Simulation summary

Within HSE06, a 2D sheet of AlBAs2 is found to have an electron affinity (EA) of 3.28 eV.
Within r2SCAN, a 2D sheet of InP (remark: doubtful) is found to have a DOS(E_F) of 0.084 states/eV per atom.
Within rSCAN, a 2D sheet of WPCl (in-plane strain: +2%, biaxial) (remark: doubtful) is found to have an ionization energy of 6.45 eV.
GaAl2PAs2 (space group I-4m2, no. 119) (ε_biax = +1% in the (001) plane) was studied in r2SCAN, where its mean atomic volume equals 22.2 Å³ per atom.
CaCdO2 (space group P4/mmm, no. 123) (using the CaCuO2 cell parameters) was studied in PBEsol, where its mean nearest-neighbor separation equals 2.054 Å and its mean bond length between the Cd site and its 4 nearest neighbours equals 1.912 Å.
Within r2SCAN, 6H-SiC (space group P63mc) (started as P63mc (form 1)) is found to have a relative energy vs. the P3m1 polymorph of -0.35 meV atom⁻¹.
ScIn3N4 (space group Pm-3m) was studied in PET-OMat-S (machine-learned potential), where its mean atomic volume equals 12.7 Å³ per atom.
MnPd (space group Pm-3m, no. 221) was studied in PBE (remark: not the ground state), where its magnetic moment per atom equals 2.26 μB per atom.
Pb2SnHfO6 (space group P4/mmm, no. 123) was studied in LDA, where its hole conductivity effective mass (directional harmonic mean) equals 0.468 mₑ.
Within PBEsol, ZnCdAl (space group P4mm) (remark: doubtful: the cell is unstable against strain in DFT) is found to have a c11 of 101.3 GPa, a c12 of 46.41 GPa, a c13 of 49.11 GPa, a c33 of 125.1 GPa and a c44 of -18.50 GPa.
Within HSE06, a 2D sheet of SnGeBi4Te8 (uniaxial strain of -1% parallel to the shortest primitive vector) is found to have a theoretical E_g of 0.98 eV.
Within LAK, ZrTi2Cd2Sn2 (space group Fmmm, no. 69) (remark: doubtful: it includes the strain energy of another functional's geometry) is found to have a formation enthalpy of -0.05 eV/atom.